Calculated properties

| Formula | Space group | Case | Functional | Formation energy [eV/atom] | measured |
|---|---|---|---|---|---|
| Bi3 Br1 O4 | #13 | - | r²SCAN+rVV10 | -1.3 | - |
| La2 S5 Ti1 | #32 | - | r2SCAN | -2.1 | - |
| vanadium oxydibromide | #71 | - | r²SCAN+rVV10 | -1.6 | - |
| SrCu(SeO3)2 | C2/c | - | r2SCAN | -1.4 | - |
| CsMg(N3)3 | R-3 | - | r2SCAN | -0.1 | - |
| Cs1 I6 Rb1 Sn2 | #225 | - | HSEsol | -1.0 | - |
| K2 O6 Re1 U1 | #225 | - | r2SCAN | -2.5 | - |
| MgSe2I | P2 | - | r²SCAN+rVV10 | -0.7 | - |
| Cl6 O7 S4 | #5 | - | r²SCAN+D4 | -0.8 | - |
| K2 O9 V4 | #82 | - | r²SCAN+U | -2.4 | - |
| Cr1 F4 Li1 | #13 | - | r²SCAN+U | -3.1 | - |
| Ag1 In1 S1 Se1 | #24 | - | r2SCAN | -0.6 | - |
| zinc aluminum telluride | #7 | - | r²SCAN+rVV10 | -0.5 | - |
| La1 N1 S1 Zn1 | #36 | - | HSE06 | -1.3 | - |
| hexagonal Laves phase VBe2 | - | - | BEEF-vdW | -0.2 | - |
| Mo1 O7 Ru1 Sr3 | #107 | - | r2SCAN | -2.5 | - |
| Ga2 Ge1 O5 | #58 | - | r²SCAN+rVV10 | -2.0 | - |
| Bi2 Mn2 Se5 | #164 | - | r2SCAN | -0.6 | - |
| Mg1 O6 Si2 Sr1 | #15 | - | PBE | -2.9 | - |
| Al1 Mo2 O6 V1 | #146 | - | r²SCAN+U | -2.4 | - |
| Pd2 Pt1 Y1 | #131 | - | r2SCAN | -0.9 | - |
| Os1 Tc3 | #194 | - | r2SCAN | -0.1 | - |
| Al4 C4 Y1 | #164 | - | r2SCAN | -0.3 | - |
| manganese tantalate | #60 | - | r²SCAN+U | -3.0 | - |
| beta-silver selenide | - | - | r²SCAN+D4 | -0.1 | formation enthalpy -37.67 kJ/mol |
| Ba1 O4 Sr1 Ti1 | #4 | - | r2SCAN | -3.2 | Ba1 O4 Sr1 Ti1 (phase not stated): formation enthalpy -2276.1 kJ/mol |
| B3 Be1 Ir1 W1 | #31 | treated as non-magnetic | r2SCAN | -0.3 | - |
| lutetium oxyselenide | #164 | - | PBE | -3.0 | - |
| Ir1 Lu1 Sn1 | #216 | - | r2SCAN | -0.8 | - |
| hexagonal Rb3Sb | P63/mmc | - | HSEsol | -0.4 | - |
| Cl4 O3 U2 | #12 | - | r²SCAN+rVV10 | -2.7 | - |
| MnCoGa | P3m1 | - | r2SCAN | -0.2 | - |